Q: What does hybrid DFT (HSE06) give for Sc on Al's site next to Zr on Al's site in wurtzite AlN (space group P63mc) (charge -1, spin 1, about Cs symmetry, nucleus: Sc with 4 N at 2.07 to 2.13 Å, part of the defect, 2.79 Å from the atom with the most spin) (remark: not checked against measurements)?
A: The nuclear quadrupole coupling constant of ⁴⁵Sc is -13.9 MHz and the electric field gradient asymmetry parameter is 0.01.

Q: What does DD-PBE0 on HSE06 geometries give for N on O's site next to Sc on Hf's site in HfO2 (space group Pca21) (charge +1, spin 1/2, on the O site with 3 Hf at a mean 2.10 Å, about C1 symmetry, nucleus: Sc with 6 O at 1.99 to 2.27 Å and 1 N at 2.08 Å, part of the defect, 2.08 Å from the atom with the most spin) (remark: not checked against measurements; the electron may be partly the host's own)?
A: The nuclear quadrupole coupling constant of ⁴⁵Sc is 24.8 MHz.